DFT results

According to HSE06, Al on C's site next to interstitial C in C in Fd-3m (charge 0, spin 1/2, about C1 symmetry, nucleus: C with 4 C at 1.50 to 1.56 Å, 2.18 Å from the atom with the most spin) has an isotropic ¹³C hyperfine coupling a of 46.1 MHz, an axial ¹³C hyperfine coupling b (A∥ = a + 2b) of 4.14 MHz, a net spin on the atom (in its Voronoi cell) of 0.035 electrons, a net s spin on the atom (in its PAW sphere) of 0.006 electrons and a net p spin on the atom (in its PAW sphere) of 0.017 electrons.

According to HSE06, the B_C-S_C associate in 4H-carborundum (4H polytype, charge 0, spin 1/2, on the hexagonal site of C and the quasi-cubic site of C, about C1 symmetry, nucleus: C with 4 Si at 1.84 to 1.90 Å, 1.84 Å from the atom with the most spin) (remark: probably depends on the cell's size; rough, as it's sensitive to the k-mesh) has an isotropic ¹³C hyperfine coupling a of 29.5 MHz and an axial ¹³C hyperfine coupling b (A∥ = a + 2b) of 1.44 MHz.